Calculated properties

With DFT (PBEsol), we obtain for L10 TaIr a lowest Γ-point phonon frequency excluding acoustic modes (imaginary reported as negative) of 126.2 cm⁻¹.
With rVV10, we obtain for HfSnS4 (#12) a lowest Γ-point phonon frequency excluding acoustic modes (imaginary reported as negative) of 35.41 cm⁻¹.
Calculations on HfAu2In (#123) with SevenNet-l3i5 (machine-learned potential) (remark: doubtful: it relaxed to a cell whose proportions differ from the given one's by over 8%) yield a lowest Γ-point phonon frequency excluding acoustic modes (imaginary reported as negative) of 49.94 cm⁻¹.
With MACE-MPA-0 (machine-learned potential), we obtain for Sc3AlO (#221) a lowest Γ-point phonon frequency excluding acoustic modes (imaginary reported as negative) of 147.6 cm⁻¹.